Calculated properties

crystal & space group & case & theory & remark & result \\
\hline
orthorhombic CaTiO3 & Pnma & Sc substituting for Ca, 1 in 8 & r²SCAN & doubtful: the moment doesn't fit the electron count, so bands are partly filled on this k-mesh & M$_{tot}$ per cell 0.689 μ_B; maximum site-projected spin moment 0.082 μ_B \\
MnBiS$_{2}$Br & C2/m, No. 12 & neutral S-site vacancy (4-fold site), 30-atom cell & r²SCAN & not the ground state & M$_{tot}$ per cell 30 μ_B; maximum site-projected spin moment 4.537 μ_B \\
MgZn$_{2}$S$_{2}$Se & Cm, No. 8 & Ag on the Mg site, 1 in 6 & PBEsol+D3 & doubtful: the moment doesn't fit the electron count, so bands are partly filled on this k-mesh & M$_{tot}$ per cell 0.714 μ_B; maximum site-projected spin moment 0.146 μ_B \\
Sr4HgSn2 & R-3m & Sb substituting for Sn, 1 in 8 & HSE & doubtful: the cell isn't fully relaxed & M$_{tot}$ per cell 1 μ_B; maximum site-projected spin moment 0.050 μ_B \\
α-PbO & - & Ir on the Pb site, 1 in 16 & r²SCAN & - & M$_{tot}$ per cell 1 μ_B \\
Fr2MoOCl5 & I4mm & neutral O vacancy, 36-atom cell & SOGGA & - & M$_{tot}$ per cell 5.992 μ_B; maximum site-projected spin moment 2.357 μ_B \\
HP3-SiS$_{2}$ & - & Fe on the Si site, 12.5% Fe & WC & - & M$_{tot}$ per cell 4 μ_B; maximum site-projected spin moment 3.050 μ_B \\
calcium tin oxide (Ca$_{9}$Sn$_{3}$O$_{2}$) & P-3m1, No. 164 & neutral Ca-site vacancy (14-fold site), 28-atom cell & SOGGA11 & - & M$_{tot}$ per cell 1.999 μ_B; maximum site-projected spin moment 0.036 μ_B \\
cubic perovskite BaZrO$_{3}$ & - & Ir on the Zr site, 1 in 8 & r2SCAN-L & - & M$_{tot}$ per cell 1 μ_B; maximum site-projected spin moment 0.576 μ_B \\
Mg3Cd3Zn2Se8 & P-4 & neutral Cd vacancy (site 2 of 2), 32-atom cell & r²SCAN & doubtful: the moment doesn't fit the electron count, so bands are partly filled on this k-mesh & M$_{tot}$ per cell 1.841 μ_B; maximum site-projected spin moment 0.281 μ_B \\
A-type Y2O3 & P-3m1 & H substituting for O (6-fold site), 5.56% H & GGA-PBEsol & doubtful: the cell isn't fully relaxed & M$_{tot}$ per cell 0.539 μ_B; maximum site-projected spin moment 0.036 μ_B \\
galena (PbS) & Fm-3m, No. 225 & Sb on the S site, 6.25% Sb & rVV10 & doubtful & M$_{tot}$ per cell 0.249 μ_B; maximum site-projected spin moment 0.082 μ_B \\